Simulation summary

## CuCa4 (P-1), neutral Ca vacancy (10-fold site), 30-atom supercell, Cu-rich conditions
vdW-DF3-opt2 results
remark: doubtful: it includes the strain energy of another functional's geometry
defect formation energy: 0.80 eV

## GaRuSr2N (P4/mmm), neutral Sr vacancy, 30-atom supercell, referenced to the pure elements
r²SCAN+SOC results
defect formation energy: 0.89 eV

## In2Na2GeSe6 (Cc), neutral Se vacancy (site 2 of 6), 44-atom supercell, referenced to the pure elements
SevenNet-0 (machine-learned potential) results
defect formation energy: 1.10 eV

## LaPdGaN (P4/nmm), neutral Pd vacancy, 32-atom cell, from the pure elements
DFT (r2SCAN) results
defect formation energy: 2.07 eV

## Mn12La (I4/mmm), neutral Mn vacancy (10-fold site), 26-atom supercell, Mn-rich conditions
DFT-PBEsol results
remark: doubtful
defect formation energy: 2.10 eV

## K7NbAs4 (Pmn21), neutral K vacancy (11-fold site), 24-atom cell, from the pure elements
SevenNet-l3i5+D3(BJ) (machine-learned potential) results
defect formation energy: 1.12 eV

## MoTiV2S8 (Pmm2), neutral antisite Mo on the vanadium sublattice (site 1 of 2), 24-atom supercell, referenced to the pure elements
r²SCAN+D3(BJ) results
defect formation energy: 0.50 eV

## Co3Fe2 (I4/mmm), neutral antisite Co on the Fe sublattice, 25-atom supercell, Fe-rich conditions
hybrid DFT (HSE06) results
remark: doubtful: it includes the strain energy of another functional's geometry
defect formation energy: 1.08 eV

## Al7Ni5Rh2 (P2/m), neutral antisite Rh on the Al sublattice (site 4 of 4), 28-atom supercell, referenced to the pure elements
mBEEF results
remark: doubtful: it includes the strain energy of another functional's geometry
defect formation energy: 2.32 eV

## AlPtMg (Pnma), neutral interstitial Al, 24-atom supercell, referenced to the pure elements
DFT (LDA) results
remark: doubtful: it includes the strain energy of another functional's geometry
defect formation energy: 1.52 eV

## In3GaAl4P8 (Pm), neutral P vacancy (site 3 of 8), 32-atom cell, from the pure elements
SOGGA11 results
remark: doubtful: it includes the strain energy of another functional's geometry
defect formation energy: 2.72 eV

## MnAgBr3 (C2/m), neutral Ag vacancy, 30-atom supercell, referenced to the pure elements
DFT (LDA) results
remark: doubtful: it includes the strain energy of another functional's geometry
defect formation energy: 0.21 eV

## TiTaNbRu3 (P4mm), neutral Ta-on-Ti antisite, 24-atom cell, from the pure elements
MACE-MPA-0 (machine-learned potential) results
defect formation energy: 0.90 eV

## AlCrF6 (R-3), neutral Al vacancy, 32-atom supercell, referenced to the pure elements
DFT (r2SCAN) results
remark: doubtful
defect formation energy: 12.93 eV

## Pd5Zr3 (P4/mmm), neutral Zr vacancy (14-fold site), 32-atom supercell, Zr-rich conditions
DFT-PBEsol results
defect formation energy: 3.16 eV

## AlInScY (P4mm), neutral antisite Y on the In sublattice, 32-atom supercell, referenced to the pure elements
DFT (r2SCAN) results
defect formation energy: 1.18 eV

## AlGaAg6 (P4/mmm), neutral interstitial O atom, 32-atom supercell, referenced to the pure elements
SevenNet-0 (machine-learned potential) results
defect formation energy: -1.01 eV

## Sn2Sb2Te5 (Cm), neutral Sb vacancy (site 2 of 2), 36-atom cell, from the pure elements
DFT-PBEsol results
remark: doubtful
defect formation energy: 1.04 eV

## MgK2C2O6 (R-3m), neutral Mg vacancy, 44-atom supercell, referenced to the pure elements
DFT-PBEsol results
defect formation energy: 7.80 eV

## Al6AgNiTi4 (Imm2), neutral interstitial O atom, 24-atom supercell, referenced to the pure elements
DFT-PBEsol results
defect formation energy: -2.80 eV

## As2OS2 (P1), neutral As interstitial, 30-atom cell, from the pure elements
r²SCAN+rVV10 results
defect formation energy: 1.96 eV

## ZnHg2Cd3S6 (P3m1), neutral Cd vacancy (site 2 of 3), 48-atom supercell, referenced to the pure elements
AM05 results
remark: doubtful: it includes the strain energy of another functional's geometry
defect formation energy: 3.59 eV

## TcF2Cl2 (Cmmm), neutral Cl vacancy, 30-atom supercell, referenced to the pure elements
hybrid DFT (HSE06) results
remark: doubtful: it includes the strain energy of another functional's geometry
defect formation energy: 1.97 eV

## AlNi4La2P3 (P-4m2), neutral La vacancy, 30-atom supercell, referenced to the pure elements
DFT (r2SCAN) results
defect formation energy: 4.50 eV

## ZrHf3C2N2 (C2/m), neutral Hf vacancy (next to 3 C and 3 N), 32-atom supercell, referenced to the pure elements
DFT-PBEsol results
defect formation energy: 5.56 eV

## CuBaAsS4 (I-4), neutral antisite As on the Cu sublattice, 28-atom supercell, referenced to the pure elements
DFT (r2SCAN) results
defect formation energy: 0.94 eV

## V2Bi4O11 (P-1), neutral O vacancy (site 4 of 6), 34-atom supercell, referenced to the pure elements
r²SCAN+D3(BJ) results
remark: doubtful: it includes the strain energy of another functional's geometry
defect formation energy: 5.55 eV

## Si4CGe3 (C2), neutral interstitial C, 64-atom supercell, referenced to the pure elements
hybrid DFT (HSE06) results
remark: doubtful: it includes the strain energy of another functional's geometry
defect formation energy: 3.08 eV

## HfTa2NbN4 (P3m1), neutral Ta vacancy (site 2 of 2), 32-atom cell, from the pure elements
r²SCAN+rVV10 results
remark: doubtful: it includes the strain energy of another functional's geometry
defect formation energy: 2.33 eV

## CuY3O (Cmcm), neutral O vacancy, 30-atom supercell, referenced to the pure elements
DFT (r2SCAN) results
defect formation energy: 6.53 eV

## SiAsS, neutral As vacancy in a sheet, 36-atom supercell, referenced to the pure elements
DFT-PBEsol results
defect formation energy: 1.64 eV

## Sn2Ge5Se2Te5 (Cm), neutral Ge vacancy (site 1 of 5), 42-atom supercell, referenced to the pure elements
PET-MAD-S 1.6 (machine-learned potential) results
defect formation energy: -0.16 eV